Computed values

Compound, Space group, Theory, Result
Pt2 Se6 Sn1, "C2/m, No. 12", r²SCAN+rVV10, C44 47.1 GPa; C55 14.2 GPa; C66 11.6 GPa; C15 1.7 GPa; C25 2.9 GPa; C35 17.3 GPa
Bi1 Co1 Sc1, "F-43m, No. 216", r²SCAN, NN Co–Bi separation 2.71 angstrom; NN Sc–Co separation 2.71 angstrom